First-principles data

compound, symmetry, system, theory, remark, a_iso(⁶⁷Zn) [MHz], axial hyperfine parameter b(⁶⁷Zn) (where A∥ = a + 2b) [MHz]
B4 zinc oxide, -, "Pd incorporated on the Zn sublattice (Pd_Zn), charge +1, spin 3/2, about C3v symmetry, nucleus: Zn with 4 O at 1.96 to 2.01 Å, 3.29 Å from the atom with the most spin, mean of 3 alike", HSE, the isotropic part lacks core polarization, -1.64, -0.24
monoclinic gallium oxide, -, "Zn–Zr defect pair (Zn_Ga–Zr_Ga), charge +1, spin 1/2, on the Ga site with 4 O at a mean 1.84 Å and the Ga site with 6 O at a mean 2.00 Å, about C1 symmetry, nucleus: Zn with 4 O at 1.90 to 1.98 Å, part of the defect, 1.98 Å from the atom with the most spin", HSE, the isotropic part lacks core polarization, -10.9, -1.16
w-aluminum nitride, -, "Ga–Zn defect pair (Ga_Al–Zn_Al), charge +1, spin 1, about Cs symmetry, nucleus: Zn with 4 N at 1.92 to 2.15 Å, part of the defect, 2.15 Å from the atom with the most spin", r2SCAN on HSE06 geometries, the isotropic part lacks core polarization, -49.5, -1.65
rutile SnO2, P42/mnm, "Zn on Sn's site next to interstitial H, charge 0, spin 1/2, about C1 symmetry, nucleus: Zn with 4 O at 1.95 to 2.18 Å, part of the defect, 2.35 Å from the atom with the most spin", HSE, the isotropic part lacks core polarization, -3.46, 0.18